{"compound": "unsupported 8-cation-layer Hf0.5Zr0.5O2 (101) slab cleaved from the tetragonal P42/nmc phase", "system": "indexed on a 3.6 × 3.6 × 5.2 Å cell, Hf and Zr in alternate planes, with 4 H2O taken up on each face per 45 Å² cell", "method": "one-shot HSE06 on r2SCAN+rVV10 orbitals and geometries", "remark": "not checked against measurements", "relative energy (references: bulk monoclinic P21/c and free H2O, 0 K) [meV per cation]": 94.4, "total energy of the corresponding bulk phase relative to the bulk m-phase (P21/c) [meV per cation]": 125.9}
{"compound": "free-standing ZrO2 slab (parent phase: monoclinic P21/c, orientation: (010), cation layers: 6)", "system": "with 4 H2O taken up on each face per 27 Å² cell", "method": "r2SCAN+rVV10", "remark": "not checked against measurements", "relative energy (references: bulk monoclinic P21/c and free H2O, 0 K) [meV per cation]": -301.3}
{"compound": "a free-standing (010) film of 6 cation layers cut from monoclinic (P21/c) HfO2", "system": "with 3 H2O taken up on each face per 26 Å² cell", "method": "r2SCAN on r2SCAN+rVV10 geometries", "remark": "not checked against measurements", "relative energy (references: bulk monoclinic P21/c and free H2O, 0 K) [meV per cation]": -163.5}